Crystal	Space group	System	Method	Remark	Formation energy ΔEf with the Fermi level at the center of the bandgap [eV]
AlInSb2	P-4m2	Sb antisite on the In site (SbIn), in the growth limit that most favours this defect	r²SCAN+rVV10 with HSE06 band edges	further charges may be stable	1.42
CuLa3SiS7	P63	Cu vacancy (VCu), in the growth limit that most favours this defect	r²SCAN with HSE06 band edges	further charges may be stable	-0.01
Ga2SbSe4	P4/nnc	N on Se's site, in the growth that favours it most	r²SCAN+rVV10 with HSE06 band edges	-	1.87
InCd2AgS4	I-42m	In antisite on the Cd site (InCd), in the growth limit that most favours this defect	r²SCAN+rVV10 with HSE06 band edges	-	0.10
Zn2Ge2AsP3	C2	Li dopant on a Zn site (LiZn), in the growth limit that most favours this defect	r²SCAN with HSE06 band edges	-	0.32
Zn2SiO4-III	Pnma	N on O's site, site 4c at 0.06 0.25 0.24, in the growth that favours it most	r²SCAN with HSE06 band edges	-	2.15
Bi3AcS6	P21/m	Sn dopant on a Bi site (SnBi), Wyck. 2e, frac. coords 0.06 0.25 0.16, defect's lowest-energy growth limit	r²SCAN+rVV10 with HSE06 band edges	further charges may be stable	0.51
Bi2MgBa2	Cmc21	Mg antisite on the Ba site (MgBa), 4a site (0, 0.03, 0), most favorable growth conditions for the defect	r²SCAN+rVV10 with HSE06 band edges	-	0.85
ZnSe2O5 (zinc diselenite)	Pbcn	F dopant on an O site (FO), 4c position, (x, y, z) = (0, 0.43, 0.25), μi fixed by equilibrium with the crystal's decomposition products	r²SCAN with HSE06 band edges	-	1.27
Ge5Si11	P1	Ga dopant on a Ge site (GaGe), 1a site (0.49, 0.43, 0.69), most favorable growth conditions for the defect	r²SCAN with HSE06 band edges	-	0.16
TaRhSr2O6	I4/m	Ta antisite on the Rh site (TaRh), in the growth limit that most favours this defect	r²SCAN with HSE06 band edges	further charges may be stable	0.40
KBOF2	P21/c	Si dopant on a B site (SiB), Wyck. 4e, frac. coords 0.35 0.23 0.87, defect's lowest-energy growth limit	r²SCAN with HSE06 band edges	-	0.79